First-principles data

1. Bi$_2$SeTe$_2$ [R$\bar{3}$m]: HSEsol calculated VBM–CBM gap 0.33 eV [experimental value: band gap 0.29 eV (maximum of Bi2Te3-Bi2Se3 solid solutions, near this composition)]